Simulation summary

BaZnAl3 (I4mm), Sn substituting for Al (5-fold site), 1 in 15; GGA-PBEsol; substitution energy -0.5 eV